- Si-O bond breaking by OH⁻(aq) in SiO$_2$ modeled as a Si(OH)$_2$F-OSi(OH)$_3$ cluster, 1 further explicit water, etchant at 1 mol/L, associative path: ωB97M-V/SMD//B3LYP-D4 (remark: this method missed its lab check; with so few waters the separated reactants lie too high, so the etchant seems too reactive) electronic energy change on forming the reactant complex from the isolated reactants -129.4 kJ/mol, electronic energy of the first transition state (Si–O bond formation with hydrogen transfer) with respect to the isolated reactants -85.9 kJ/mol, adduct-intermediate electronic energy measured from the reactants at infinite separation -140.3 kJ/mol, E$_{el}$(TS2, Si–O cleavage) − E$_{el}$(separated reactants) -93.8 kJ/mol, electronic energy of the post-reaction complex with respect to the separated reactants -115.1 kJ/mol
- aqueous cleavage of the Si-N bond of Si(NH2)2-NH in the ring Si(NH2)2NH(SiH2NH) (a cluster model of silicon nitride) by HF with H3O⁺, 3 additional explicit water molecules, 1 M preassociated etchant, associative pathway: ωB97M-V/SMD//B3LYP-D4 (remark: this method missed its lab check) electronic energy change on forming the reactant complex from the isolated reactants -94.5 kJ/mol, electronic energy of the first transition state (Si–F bond formation with hydrogen transfer) with respect to the isolated reactants -88.1 kJ/mol, electronic energy ΔE of the first intermediate (an adduct) with the separated reactants as zero -141.3 kJ/mol, TS2 electronic energy (H transfer, vs. free reactants) -140.8 kJ/mol, relative electronic energy of the second intermediate (adduct, separated reactants set to zero) -210.1 kJ/mol, electronic energy change from the separated reactants to transition state 3 (Si-N bond dissociation) -200.6 kJ/mol
- Si–Si bond cleavage in the silicon cluster model Si(SiH$_3$)(OH)$_2$-SiH$_3$ by two HF molecules in aqueous solution, 3 additional explicit water molecules, 1 M preassociated etchant, associative pathway: ωB97M-V/SMD//B3LYP-D4 (remark: this method missed its lab check) electronic energy change on forming the reactant complex from the isolated reactants -34.6 kJ/mol, electronic energy of the first saddle point (Si–F bond making with 3 H transfers) relative to the separated-reactant asymptote -9.2 kJ/mol, adduct-intermediate electronic energy measured from the reactants at infinite separation -14.0 kJ/mol, electronic energy of the second transition state relative to the separated reactants (Si-Si breaks and 3 H transfers) 16.1 kJ/mol, electronic energy of the post-reaction complex with respect to the separated reactants -168.5 kJ/mol
- aqueous cleavage of the B-N bond of B(OH)2-NHBH2 (a cluster model of boron nitride) by acid hydrolysis with H3O⁺, explicit solvation by 3 further H2O, 1 mol dm⁻³ etchant, by an associative mechanism: ωB97M-V/SMD//B3LYP-D4 (remark: this method missed its lab check; probably too high, as the hydronium must stay beside the bond) electronic energy change on forming the reactant complex from the isolated reactants -30.2 kJ/mol, electronic energy of the first saddle point (B–O bond formation) measured from the separated reactants 0.4 kJ/mol, electronic energy ΔE of the first intermediate (an adduct) with the separated reactants as zero -3.0 kJ/mol, TS2 electronic energy (H transfer, vs. free reactants) 42.0 kJ/mol, relative electronic energy of the second intermediate (adduct, separated reactants set to zero) 11.6 kJ/mol, TS3 electronic energy referenced to the free reactants (B-N bond-breaking and H-transfer step) 11.7 kJ/mol
- aqueous oxidation of the Si-Si bond of Si(BH3⁻)(SiH3)(OH)-SiH3 (a cluster model of silicon with boron) by peracetic acid, 3 additional explicit water molecules, 1 M etchant, single-step oxidation: ωB97M-V/SMD//B3LYP-D4 (remark: this method missed its lab check) electronic energy change on forming the reactant complex from the isolated reactants -45.8 kJ/mol, electronic energy of the transition state relative to the separated reactants (2 Si-O bonds form, Si-Si breaks, O-O breaks and 5 H transfers) 47.5 kJ/mol, electronic energy of the post-reaction complex with respect to the separated reactants -577.3 kJ/mol
- the aqueous oxidation of the Ge-Si bond of GeHF2-SiH3 (a cluster model of SiGe) by H2O2, 3 further explicit waters, etchant at 1 mol/L, multistep oxidation: ωB97M-V/SMD//B3LYP-D4 (remark: this method missed its lab check) electronic energy change on forming the reactant complex from the isolated reactants -35.5 kJ/mol, electronic energy of the first transition state (Si–O bond formation with hydrogen transfer) with respect to the isolated reactants -2.6 kJ/mol, electronic energy of the first intermediate relative to the separated reactants (with the bond whole) -4.1 kJ/mol, electronic energy of TS2 (Ge-Si bond cleavage and H transfer) relative to the separated reactants -3.8 kJ/mol, electronic energy of the second intermediate relative to the separated reactants (with the bond broken and nothing in its place) -33.0 kJ/mol, electronic energy of the third transition state relative to the separated reactants (Ge-O forms, O-O breaks and H transfer) 26.8 kJ/mol
- Si–Br bond-breaking reaction in water between HF and the Si(SiH$_3$)$_3$–Br cluster model of halogen-etched Si, explicit solvation by 2 further H2O, 1 mol dm⁻³ etchant, by an associative mechanism: ωB97M-V/SMD//B3LYP-D4 (remark: this method missed its lab check) electronic energy change on forming the reactant complex from the isolated reactants -23.0 kJ/mol, electronic energy of the first transition state (Si–F bond formation with hydrogen transfer) with respect to the isolated reactants -20.5 kJ/mol, adduct-intermediate electronic energy measured from the reactants at infinite separation -50.0 kJ/mol, electronic energy of TS2 (Si-Br bond cleavage and H transfer) relative to the separated reactants -19.8 kJ/mol, electronic energy of the post-reaction complex with respect to the separated reactants -58.7 kJ/mol
- Si-O bond breaking by NH$_2$O⁻(aq) in SiO$_2$ modeled as a SiF$_3$-OSi(OH)$_3$ cluster, explicit solvation by 3 further H2O, 1 mol dm⁻³ etchant, by an associative mechanism: ωB97M-V/SMD//B3LYP-D4 (remark: this method missed its lab check) electronic energy change on forming the reactant complex from the isolated reactants -110.7 kJ/mol, electronic energy of the first transition state (Si–O bond formation with hydrogen transfer) with respect to the isolated reactants -109.3 kJ/mol, electronic energy ΔE of the first intermediate (an adduct) with the separated reactants as zero -167.2 kJ/mol, E$_{elec}$ of the Si–O bond-forming transition state TS2 relative to the sum of the isolated reactant energies -139.5 kJ/mol, relative electronic energy of the second intermediate (adduct, separated reactants set to zero) -156.2 kJ/mol, electronic energy of TS3 (H transfer) relative to the separated reactants -149.9 kJ/mol
- H$_3$O⁺-assisted Si–O bond cleavage by H$_3$PO$_4$ in the low-k organosilicate cluster model Si(CH$_3$)$_3$-OSiH$_3$ in aqueous solution, 3 additional explicit water molecules, 1 M preassociated etchant, direct pathway without adduct formation: ωB97M-V/SMD//B3LYP-D4 (remark: this method missed its lab check) electronic energy change on forming the reactant complex from the isolated reactants -30.5 kJ/mol, electronic energy of the transition state relative to the separated reactants (Si-O forms, Si-O breaks and 2 H transfers) 27.2 kJ/mol, electronic energy of the post-reaction complex with respect to the separated reactants -40.5 kJ/mol
- SiH$_2$(OH)-Si(GeH$_3$)$_3$/OH⁻ etch reaction (SiGe cluster model, Si-Si bond breaking, aqueous), explicit solvation by 3 further H2O, 1 mol dm⁻³ etchant, by an associative mechanism: ωB97M-V/SMD//B3LYP-D4 (remark: this method missed its lab check) electronic energy change on forming the reactant complex from the isolated reactants -82.6 kJ/mol, electronic energy of the first saddle point (Si–O bond formation) measured from the separated reactants -37.1 kJ/mol, electronic energy ΔE of the first intermediate (an adduct) with the separated reactants as zero -74.7 kJ/mol, E$_{elec}$ of the Si–Si cleavage transition state TS2 relative to the sum of the isolated reactant energies -75.1 kJ/mol, ΔE$_{elec}$ of INT2 (bond broken, new group on the center) vs. separated reactants -114.1 kJ/mol, electronic energy of TS3 (H transfer) relative to the separated reactants -80.4 kJ/mol
- the aqueous cleavage of the Si-O bond of Si(CH3)2F-OSiH3 (a cluster model of a low-k organosilicate) by water, 3 further explicit waters, in pure water, associative path: ωB97M-V/SMD//B3LYP-D4 (remark: this method missed its lab check) electronic energy change on forming the reactant complex from the isolated reactants -22.8 kJ/mol, electronic energy of the first saddle point (Si–O bond making with 2 H transfers) relative to the separated-reactant asymptote 58.3 kJ/mol, adduct-intermediate electronic energy measured from the reactants at infinite separation 42.1 kJ/mol, electronic energy of TS2 (Si-O bond cleavage and H transfer) relative to the separated reactants 42.3 kJ/mol, electronic energy of the post-reaction complex with respect to the separated reactants -17.6 kJ/mol
- the aqueous cleavage of the Sn-O bond of Sn(OH)3-OSn(OH)2CH3 (a cluster model of a tin-oxo resist) by OH⁻, 3 further explicit waters, etchant at 1 mol/L, hydrolysis: ωB97M-V/SMD//B3LYP-D4 (remark: this method missed its lab check; includes the metal's uptake of water; the metal may hold too few waters; forms with a further bridge, which can be much lower, were left out) electronic energy change on forming the reactant complex from the isolated reactants -169.1 kJ/mol, ΔE‡ for Sn–O cleavage relative to separated reactants -146.6 kJ/mol, electronic energy of the post-reaction complex with respect to the separated reactants -159.0 kJ/mol
- the aqueous cleavage of the Si-N bond of Si(NH2)3-NHSiH3 (a cluster model of silicon nitride) by water (helped by acetic acid), 3 further explicit waters, etchant at 1 mol/L, associative path: ωB97M-V/SMD//B3LYP-D4 (remark: this method missed its lab check) electronic energy change on forming the reactant complex from the isolated reactants -58.6 kJ/mol, electronic energy of the first saddle point (Si–O bond formation) measured from the separated reactants -40.6 kJ/mol, electronic energy ΔE of the first intermediate (an adduct) with the separated reactants as zero -72.6 kJ/mol, TS2 electronic energy (H transfer, vs. free reactants) -71.6 kJ/mol, relative electronic energy of the second intermediate (adduct, separated reactants set to zero) -80.4 kJ/mol, electronic energy of TS3 (H transfer) relative to the separated reactants -52.3 kJ/mol
- the aqueous cleavage of the Si-Ge bond of Si(SiH3)2(OH)-GeH3 (a cluster model of SiGe) by water, 3 further explicit waters, in pure water, direct path with no adduct: ωB97M-V/SMD//B3LYP-D4 (remark: this method missed its lab check) electronic energy change on forming the reactant complex from the isolated reactants -34.3 kJ/mol, electronic energy of the first transition state relative to the separated reactants (Si-O forms, Si-Ge breaks and H transfer) 30.6 kJ/mol, electronic energy ΔE of the intermediate (scissile bond broken, incoming group attached to the center) with respect to the free reactants 31.3 kJ/mol, TS2 electronic energy (H transfer, vs. free reactants) 32.0 kJ/mol, electronic energy of the post-reaction complex with respect to the separated reactants -95.2 kJ/mol
- the aqueous cleavage of the Hf-N bond of Hf(OH)3-NHHf(OH)3 (a cluster model of the oxidised surface of a nitride of Hf) by HF, 3 further explicit waters, etchant at 1 mol/L, a path on which the metal first binds the new group: ωB97M-V/SMD//B3LYP-D4 (remark: this method missed its lab check; includes the metal's uptake of water; the metal may hold too few waters; forms with a further bridge, which can be much lower, were left out) electronic energy change on forming the reactant complex from the isolated reactants -245.6 kJ/mol, electronic energy of the first saddle point (Hf–F bond formation) measured from the separated reactants -223.4 kJ/mol, ΔE$_{elec}$ (separated reactants → INT, bond intact, new metal-bound group other than H2O) -281.6 kJ/mol, electronic energy of the post-reaction complex with respect to the separated reactants -322.6 kJ/mol
- HF-facilitated reaction of water with Si(OH)$_2$F-F that breaks the Si–F bond in aqueous solution, explicit solvation by 3 further H2O, 1 mol dm⁻³ etchant, by an associative mechanism: ωB97M-V/SMD//B3LYP-D4 (remark: this method missed its lab check) electronic energy change on forming the reactant complex from the isolated reactants -42.4 kJ/mol, electronic energy of the first transition state (Si–O bond formation with hydrogen transfer) with respect to the isolated reactants -27.5 kJ/mol, adduct-intermediate electronic energy measured from the reactants at infinite separation -44.3 kJ/mol, E$_{elec}$ of transition state TS2 (Si–F cleavage with 4-fold H transfer) relative to the sum of the isolated reactant energies 3.7 kJ/mol, electronic energy of the post-reaction complex with respect to the separated reactants -21.2 kJ/mol
- reaction of aqueous HF plus H$_3$O⁺ that breaks the Ge–N bond in a Ge(OH)$_3$-NH$_2$ cluster representing the oxidized surface of germanium nitride, 3 additional explicit water molecules, 1 M preassociated etchant, associative pathway: ωB97M-V/SMD//B3LYP-D4 (remark: this method missed its lab check) electronic energy change on forming the reactant complex from the isolated reactants -92.4 kJ/mol, electronic energy of the first transition state (Ge–F bond formation with hydrogen transfer) with respect to the isolated reactants -85.3 kJ/mol, adduct-intermediate electronic energy measured from the reactants at infinite separation -138.9 kJ/mol, E$_{el}$(TS2, Ge–N cleavage) − E$_{el}$(separated reactants) -75.9 kJ/mol, electronic energy of the post-reaction complex with respect to the separated reactants -144.8 kJ/mol
- F⁻-induced Si–N scission of Si(OSiH$_3$)$_2$(OH)-NHSiH$_3$ (SiON cluster model) in water, explicit solvation by 3 further H2O, 1 mol dm⁻³ etchant, by an associative mechanism: ωB97M-V/SMD//B3LYP-D4 (remark: this method missed its lab check) electronic energy change on forming the reactant complex from the isolated reactants -52.9 kJ/mol, electronic energy of the first saddle point (Si–F bond formation) measured from the separated reactants -46.0 kJ/mol, electronic energy ΔE of the first intermediate (an adduct) with the separated reactants as zero -66.5 kJ/mol, TS2 electronic energy (H transfer, vs. free reactants) -10.1 kJ/mol, relative electronic energy of the second intermediate (adduct, separated reactants set to zero) -21.6 kJ/mol, electronic energy of TS3 (H transfer) relative to the separated reactants -16.8 kJ/mol
- acid hydrolysis of the Si–F bond in Si(SiH$_3$)$_3$–F (a cluster model of halogen-etched silicon) by H$_3$O⁺ in aqueous solution, 3 extra explicit H2O, [etchant] = 1 M, direct route, no adduct: ωB97M-V/SMD//B3LYP-D4 (remark: this method missed its lab check; probably too high, as the hydronium must stay beside the bond) electronic energy change on forming the reactant complex from the isolated reactants -22.9 kJ/mol, electronic energy of the post-reaction complex with respect to the separated reactants 7.7 kJ/mol
- the aqueous cleavage of the Si-Ge bond of SiH(OH)2-GeH3 (a cluster model of SiGe) by F⁻, 3 further explicit waters, etchant at 1 mol/L, associative path: ωB97M-V/SMD//B3LYP-D4 (remark: this method missed its lab check) electronic energy change on forming the reactant complex from the isolated reactants -56.4 kJ/mol, electronic energy of the first saddle point (Si–F bond formation) measured from the separated reactants -34.8 kJ/mol, electronic energy ΔE of the first intermediate (an adduct) with the separated reactants as zero -48.3 kJ/mol, E$_{el}$(TS2, Si–Ge cleavage) − E$_{el}$(separated reactants) -43.3 kJ/mol, ΔE$_{elec}$ of INT2 (bond broken, new group on the center) vs. separated reactants -64.3 kJ/mol, electronic energy of TS3 (H transfer) relative to the separated reactants -44.5 kJ/mol
- wet-etch step in which aqueous F⁻ breaks the Si-O bond of SiH$_2$(OH)-OSiH$_3$ (a cluster representing HSQ), explicit solvation by 3 further H2O, 1 mol dm⁻³ etchant, by an associative mechanism: ωB97M-V/SMD//B3LYP-D4 (remark: this method missed its lab check) electronic energy change on forming the reactant complex from the isolated reactants -45.6 kJ/mol, electronic energy of the first saddle point (Si–F bond formation) measured from the separated reactants -29.5 kJ/mol, adduct-intermediate electronic energy measured from the reactants at infinite separation -52.7 kJ/mol, electronic energy of the post-reaction complex with respect to the separated reactants -29.7 kJ/mol
- Ge–H bond cleavage in the germanium cluster model GeH(GeH$_3$)$_2$-H by HF$_2$⁻ in aqueous solution, 2 extra explicit H2O, [etchant] = 1 M, direct route, no adduct: ωB97M-V/SMD//B3LYP-D4 (remark: this method missed its lab check) electronic energy change on forming the reactant complex from the isolated reactants -19.8 kJ/mol, electronic energy of the transition state relative to the separated reactants (Ge-F forms, Ge-H breaks and H transfer) 91.4 kJ/mol, electronic energy of the post-reaction complex with respect to the separated reactants -10.5 kJ/mol
- the aqueous oxidation of the Si-Ge bond of SiH(GeH3)(OH)-GeH3 (a cluster model of SiGe) by HO2⁻, 3 further explicit waters, etchant at 1 mol/L, multistep oxidation: ωB97M-V/SMD//B3LYP-D4 (remark: this method missed its lab check) electronic energy change on forming the reactant complex from the isolated reactants -69.5 kJ/mol, electronic energy of the first saddle point (Si–O bond formation) measured from the separated reactants -47.5 kJ/mol, adduct-intermediate electronic energy measured from the reactants at infinite separation -67.0 kJ/mol, electronic energy of the second transition state relative to the separated reactants (Ge-O forms, Si-Ge breaks, O-O breaks and H transfer) -45.4 kJ/mol, electronic energy of the post-reaction complex with respect to the separated reactants -522.6 kJ/mol
- the aqueous cleavage of the Si-Si bond of Si(SiH3)(OH)2-SiH3 (a cluster model of silicon) by H3PO4, 3 further explicit waters, etchant at 1 mol/L, direct path with no adduct: ωB97M-V/SMD//B3LYP-D4 (remark: this method missed its lab check) electronic energy change on forming the reactant complex from the isolated reactants -46.6 kJ/mol, electronic energy of the transition state relative to the separated reactants (Si-O forms, Si-Si breaks and 3 H transfers) 27.6 kJ/mol, electronic energy of the post-reaction complex with respect to the separated reactants -156.5 kJ/mol
- aqueous cleavage of the Si-O bond of Si(OH)3-OAs(OH)2 (a cluster model of arsenic-doped oxide) by HF with H3O⁺, 3 additional explicit water molecules, 1 M preassociated etchant, associative pathway: ωB97M-V/SMD//B3LYP-D4 (remark: this method missed its lab check) electronic energy change on forming the reactant complex from the isolated reactants -56.3 kJ/mol, electronic energy of the first transition state (Si–F bond formation with hydrogen transfer) with respect to the isolated reactants -11.6 kJ/mol, electronic energy ΔE of the first intermediate (an adduct) with the separated reactants as zero -68.0 kJ/mol, second-step (2 H transfers) transition-state electronic energy relative to the reactants at infinite separation -34.9 kJ/mol, relative electronic energy of the second intermediate (adduct, separated reactants set to zero) -47.7 kJ/mol, electronic energy of TS3 (H transfer) relative to the separated reactants -44.7 kJ/mol
- F⁻ attack on a Si(OH)$_3$-OSi(OSiH$_3$)$_3$ cluster representing SiO$_2$ with Si–O bond rupture in aqueous medium, explicit solvation by 3 further H2O, 1 mol dm⁻³ etchant, by an associative mechanism: ωB97M-V/SMD//B3LYP-D4 (remark: this method missed its lab check) electronic energy change on forming the reactant complex from the isolated reactants -65.2 kJ/mol, electronic energy of the first saddle point (Si–F bond formation) measured from the separated reactants -62.1 kJ/mol, adduct-intermediate electronic energy measured from the reactants at infinite separation -74.8 kJ/mol, E$_{el}$(TS2, Si–O cleavage) − E$_{el}$(separated reactants) -36.5 kJ/mol, electronic energy of the post-reaction complex with respect to the separated reactants -49.7 kJ/mol
- the aqueous cleavage of the Si-Si bond of Si(SiH3)2(OH)-SiH3 (a cluster model of silicon) by HF with acetic acid, 3 further explicit waters, etchant at 1 mol/L, its parts already together, associative path: ωB97M-V/SMD//B3LYP-D4 (remark: this method missed its lab check) electronic energy change on forming the reactant complex from the isolated reactants -35.2 kJ/mol, electronic energy of the first saddle point (Si–F bond formation) measured from the separated reactants 2.4 kJ/mol, adduct-intermediate electronic energy measured from the reactants at infinite separation -11.3 kJ/mol, electronic energy of the second transition state relative to the separated reactants (Si-Si breaks and H transfer) 27.9 kJ/mol, electronic energy of the post-reaction complex with respect to the separated reactants -141.3 kJ/mol
- Ge-H bond cleavage in GeH$_2$(SiH$_3$)-H (SiGe cluster model) by aqueous OH⁻, 3 extra explicit H2O, [etchant] = 1 M, direct route, no adduct: ωB97M-V/SMD//B3LYP-D4 (remark: this method missed its lab check) electronic energy change on forming the reactant complex from the isolated reactants -17.8 kJ/mol, electronic energy ΔE of the intermediate (scissile bond broken, incoming group attached to the center) with respect to the free reactants 59.9 kJ/mol, TS2 electronic energy (H transfer, vs. free reactants) 71.7 kJ/mol, electronic energy of the post-reaction complex with respect to the separated reactants -5.4 kJ/mol
- Si–O bond cleavage by HF in the low-k organosilicate cluster model Si(CH$_3$)$_2$(OH)-OSi(OH)$_3$ in aqueous solution, explicit solvation by 3 further H2O, 1 mol dm⁻³ etchant, by an associative mechanism: ωB97M-V/SMD//B3LYP-D4 (remark: this method missed its lab check) electronic energy change on forming the reactant complex from the isolated reactants -49.9 kJ/mol, electronic energy of the first saddle point (Si–F bond formation) measured from the separated reactants 15.5 kJ/mol, adduct-intermediate electronic energy measured from the reactants at infinite separation 3.1 kJ/mol, electronic energy of TS2 (Si-O bond cleavage and H transfer) relative to the separated reactants 8.0 kJ/mol, electronic energy of the post-reaction complex with respect to the separated reactants -56.5 kJ/mol
- aqueous cleavage of the Si-Cl bond of Si(OSiH3)2(OH)-Cl (a cluster model of SiO2 with leftover Cl) by F⁻, explicit solvation by 3 further H2O, 1 mol dm⁻³ etchant, by an associative mechanism: ωB97M-V/SMD//B3LYP-D4 (remark: this method missed its lab check) electronic energy change on forming the reactant complex from the isolated reactants -54.8 kJ/mol, electronic energy of the first saddle point (Si–F bond formation) measured from the separated reactants -56.6 kJ/mol, adduct-intermediate electronic energy measured from the reactants at infinite separation -86.0 kJ/mol, E$_{el}$(TS2, Si–Cl cleavage) − E$_{el}$(separated reactants) -83.6 kJ/mol, electronic energy of the post-reaction complex with respect to the separated reactants -132.6 kJ/mol
- wet-etch step in which H$_3$PO$_4$ in water breaks the In-N bond of the InN cluster model In(OH)$_2$(H$_2$O)-NH$_2$, 3 added explicit waters, c(etchant) = 1 mol/L, via initial addition of the new group to the metal: ωB97M-V/SMD//B3LYP-D4 (remark: this method missed its lab check; includes the metal's uptake of water; the metal may hold too few waters) electronic energy change on forming the reactant complex from the isolated reactants -119.5 kJ/mol, electronic energy of the first saddle point (In–O bond formation) measured from the separated reactants -117.2 kJ/mol, ΔE$_{elec}$ (separated reactants → INT, bond intact, new metal-bound group other than H2O) -162.2 kJ/mol, E$_{el}$(TS2, In–N cleavage) − E$_{el}$(separated reactants) -99.8 kJ/mol, electronic energy of the post-reaction complex with respect to the separated reactants -133.8 kJ/mol
- the aqueous cleavage of the Si-O bond of Si(OSiH3)3-OH (a cluster model of SiO2) by H2SO4, 3 further explicit waters, etchant at 1 mol/L, its parts already together, associative path: ωB97M-V/SMD//B3LYP-D4 (remark: this method missed its lab check) electronic energy change on forming the reactant complex from the isolated reactants -50.0 kJ/mol, electronic energy of the first transition state (Si–O bond formation with hydrogen transfer) with respect to the isolated reactants -0.3 kJ/mol, adduct-intermediate electronic energy measured from the reactants at infinite separation -9.7 kJ/mol, electronic energy of TS2 (Si-O bond cleavage and H transfer) relative to the separated reactants -7.2 kJ/mol, electronic energy of the post-reaction complex with respect to the separated reactants -47.9 kJ/mol